First-principles data

When the etch step HCl(g) → Cl (on 1 Ga) + H (on 1 N) (HCl splitting its H-Cl bond, starting over Ga and N) on clean GaN(101̄0) surface (simulation box with 0.99 nm² in-plane area) is calculated with RPBE//r²SCAN+rVV10 (remark: not checked against measurements), the ΔE (separated reactants → product) is -2.49 eV.
We ran PBEsol on HSE06 geometries on C on Si's site in beta-Si3N4 (P63/m) (charge -3, spin 1/2, about C1 symmetry, nucleus: Si with 4 N at 1.73 to 1.77 Å, 3.03 Å from the atom with the most spin) (remark: this charge is never the stable one) and found that its spin density integrated over the atom's Voronoi cell is 0.028 electrons.
When an O vacancy (charge +1; the missing O was bonded to 1 In and 3 Ga; nearest metals Ga at 1.9 Å, Ga at 2.2 Å, Ga at 2.3 Å, In at 2.5 Å and Ga at 3.4 Å) in non-crystalline In-Ga oxide of metal composition In:Ga = 1:5 is calculated with HSE06 on r²SCAN geometries (remark: not checked against measurements; a learned potential made the glass; this form is never the stable one in HSE06), the second-moment width √M_2 of the full In, Ga and H ESR hyperfine envelope is 90.3 mT, the rms EPR linewidth ΔB_rms (whole pattern, In, Ga and H hyperfine structure, top-contributing nucleus left out) is 18.3 mT and the spin participation ratio (as a fraction of a cell of about 180 atoms) is 0.034.
We ran harmonic transition-state theory on r²SCAN+rVV10//rev-vdW-DF2 on the elementary step SiF₃I* + * → SiF₃* + I* on Mo₃Si(110) with Si termination (remark: the same calculation in rev-vdW-DF2 missed its lab check on barriers) and found that its log10 of the forward rate coefficient in s⁻¹ at 200 °C is 9.9, its log10 of the forward rate coefficient in s⁻¹ at 300 °C is 10.4, its log10 of the forward rate coefficient in s⁻¹ at 400 °C is 10.6, its common logarithm of the rate constant of the back reaction in s⁻¹ per site, at 300 °C and unit coverages is 1.3 and its reactive sticking coefficient at 300 °C (log10) is -1.5.